We ran r²SCAN on a neutral In antisite on the Y site (8-fold site) in Y3ScIn4 in P4/mmm (relative to the pure elements, supercell of 32 atoms) and found that its formation energy is 1.2 eV.
We ran r²SCAN on Y8IrZn2 in C2/m and found that its shortest distance between two atoms is 2.818 Å.
When Ti5Ge2Si in Fmmm is calculated with SCAN+rVV10, the density of states within about 0.4 eV of the Fermi level is 1.012 states/eV per atom.
When Sr2FeAuO6(11-20) in R-3 (d_slab = 11.2 Å) is calculated with r²SCAN (remark: not the ground state), the surface energy is 0.8 J/m².
When BaCd2N2 in P-3m1 is calculated with PBEsol, the calculated band gap is 0.0 eV.
We ran LDA on ZrTa2C3(001) in I4/mmm (d_slab = 20.3 Å) (remark: doubtful: it includes the strain energy of another functional's geometry) and found that its surface energy is 2.1 J/m².
When FrAg3S2 in P-3m1 is calculated with PBEsol, the median energy of the optical transitions is 4.758 eV.
We ran LDA on a neutral interstitial F atom in LaIrSbO6 in P312 (relative to the pure elements, supercell of 27 atoms) (remark: doubtful: it includes the strain energy of another functional's geometry) and found that its formation energy is -1.7 eV.
When ordered In0.5Al0.5P0.25Sb0.75 in Cmm2 is calculated with HSE06, the formation energy is -0.3 eV per atom.
When Sc4HfN5 in Immm is calculated with HSE06 (remark: doubtful: it includes the strain energy of another functional's geometry), the formation energy is -2.1 eV per atom.
We ran LDA on Ti5Ni3(110) in P4/mmm (d_slab = 8.4 Å) and found that its work function is 3.9 eV.
When L21 Zr2TiAl is calculated with r2SCAN+SOC, the density of states within about 0.2 eV of the Fermi level is 0.730 states/eV per atom, the largest spin moment on one atom is 1.503 μB and the largest orbital moment on one atom, in size is 0.027 μB.
We ran PBEsol on SrMo6Se8 in R-3 (remark: doubtful: the average over energy may be far from the value at the Fermi level itself, and can even change the other way) and found that its density of states within about 0.4 eV of the Fermi level is 0.430 states/eV per atom.
We ran DD-r2SCANH on BeZn2Se2Te in P3m1 and found that its calculated widest gap near the Fermi level is 2.722 eV and its calculated gap between filled and empty levels is 2.722 eV.
We ran PBEsol on Pd3Ag2Sn in Cmmm and found that its bulk modulus is 152 GPa.
We ran HSE06 on Nb3MoAl2C2(11-20) in P3m1 (d_slab = 7.7 Å) (remark: doubtful: it includes the strain energy of another functional's geometry) and found that its surface energy is 2.8 J/m².
When a neutral Ga antisite on the Al site (site 1 of 2) in InGa4Al2N7 in Cm (supercell of 42 atoms) is calculated with r²SCAN, the mean outward shift of the defect site's first shell of neighbours is 0.054 Å and the largest shift of a host atom is 0.057 Å.
When a substitutional Ta impurity at the Zr site in ZrMo2SiC4 in P3m1 (substitution level 1/4) is calculated with r²SCAN, the lattice constant a is 3.425 Å, the lattice constant c is 10.04 Å, the mean distance from the doped site to its 4 nearest neighbours is 2.075 Å and the change in volume per atom is -1.176 %.
We ran HSE06 on Li2BaSiSTe2Se in Cm and found that its calculated band gap is 2.2 eV.
When a neutral vacancy on the Zr sublattice (next to 4 S and 2 Se) in a sheet of Zr3S2Se4 (supercell of 27 atoms) is calculated with r2SCAN+rVV10 (remark: doubtful), the ionization energy is 6.4 eV.
When Pt substituting for Co in MgZrIrCo in F-43m (1 in 8) is calculated with PBEsol+DMFT, the largest lasting moment of a d shell in the paramagnet is 0.502 μB and the largest instantaneous moment of a d shell is 1.490 μB.
When SrFe2NAs(100) in Cmcm (d_slab = 5.8 Å) is calculated with r²SCAN, the density of states within about 0.2 eV of the Fermi level is 0.493 states/eV per atom, the spin polarisation near the Fermi level is -20.28 % and the largest spin moment on one atom is 2.763 μB.
When Y3Cu3PdGa4 in Imm2 is calculated with r²SCAN, the formation energy is -0.6 eV per atom.
When UFe2CSi in Cmcm is calculated with PBEsol+SOC (remark: doubtful), the density of states within about 0.4 eV of the Fermi level is 1.342 states/eV per atom, the largest spin moment on one atom is 0.130 μB and the largest orbital moment on one atom, in size is 0.096 μB.
We ran PBEsol on a (010)-oriented film of SrRuSi2 (approximately 8 Å thick, indexed in the ordered unit cell, with Fe on the outermost Ru sites) and found that its mean distance to the nearest neighbour is 2.507 Å, its height between the outermost atoms is 6.511 Å and its distance from a replaced site to the nearest atom of the rest of the film is 2.249 Å.
When Rb2ZrCl4Br2 in C2/m is calculated with LDA (remark: doubtful: it includes the strain energy of another functional's geometry), the formation energy is -2.1 eV per atom.
We ran LDA on a (11-20) film of Au2InSn (about 8 Å thick (on the ordered crystal's own axes), with Al for the outermost In) and found that its work function is 4.8 eV.
We ran r²SCAN on a substitutional Co impurity at the Al site in B2 IrAl (substitution level 1/16) and found that its lattice constant a is 2.990 Å, its mean distance from the doped site to its 8 nearest neighbours is 2.611 Å and its change in volume per atom is -0.312 %.
When BaSrMgPd(11-20) in R3m (d_slab = 11.4 Å) is calculated with r²SCAN, the mean distance to the nearest neighbour is 2.930 Å, the distance between the film's outermost nuclei is 9.873 Å and the shortest distance between two atoms is 2.645 Å.
When a neutral Cs vacancy in Cs2NaTlF6 in Fm-3m (40-atom cell) is calculated with r²SCAN, the mean outward shift of the defect site's first shell of neighbours is 0.109 Å and the largest shift of a host atom is 0.110 Å.
When CaY2Se4(110) in Imma (d_slab = 11.6 Å) is calculated with MS1, the ionization energy is 5.4 eV.
We ran r2SCAN+SOC on a substitutional Sn impurity at the Sc site (site 2 of 2) in Sc2S3 in Fddd (substitution level 1/16) (remark: doubtful: it includes the strain energy of another functional's geometry) and found that its substitution energy is 5.1 eV.